compound  space group  functional  calculated bandgap energy [eV]
Ba3Sc2HfO9  P-3m1  HSE06  0.00